Computed values

[r2SCAN] amorphous In-Ga-Zn oxide (In:Ga:Zn = 4:1:1), O atom (bonded to 3 In and 1 Zn; 2.45 Å from the defect) at interstitial H (charge -1; as a hydroxyl; nearest metals Zn at 2.2 Å, In at 2.4 Å, In at 2.6 Å, Ga at 2.7 Å and Zn at 3.2 Å) (remark: such values missed their lab check; a learned potential made the glass; the structure isn't a minimum in HSE06; metals trap two of the electrons, and in HSE06 such forms are almost never as stable as charge +1; includes a lasting rearrangement of the glass): electric quadrupole coupling constant C_Q of the O-17 nucleus = -1.54 MHz, EFG asymmetry parameter η = 0.48
[LAK on r2SCAN geometries] InGaZnO4 in a low-density amorphous state at 5.24 g/cm³, O atom (bonded to 1 In and 2 Ga at 1.80 to 2.13 Å), defect-free quenched configuration #1 (remark: such values missed their lab check; a learned potential made the glass): electric quadrupole coupling constant C_Q of the O-17 nucleus = 4.27 MHz